formula; symmetry; case; method; vibrational energy ħω of S in the fixed host (lowest of three modes) [meV]; vibrational energy ħω of S in the fixed host (middle of three modes) [meV]; vibrational energy ħω of S in the fixed host (highest of three modes) [meV]
TiC; Fm-3m; interstitial S, another low site, S takes a site of C and pushes that atom out, S next to 6 Ti and 3 C, host C displaced off the lattice sites, 0.03 Å from the nearest ideal C site; r2SCAN meta-GGA; 50; 52; 54
ZrSi2; Cmcm, no. 63; S interstitial migration, S displacing Si from its lattice site at rest, top saddle point for migration within (010), 4 Si + 3 Zr neighbours, Si host atoms off their ideal sites; r2SCAN meta-GGA; 16; 26; 28
TiSi; Pnma; S trapped at a vacancy of Si, S next to 7 Ti and 2 Si; r2SCAN meta-GGA; 29; 34; 34
TiAlN2; I41/amd; S trapped at a vacancy of Al, S next to 2 N, one Ti atom moved from its own site to a site of Al; r2SCAN meta-GGA; 46; 50; 56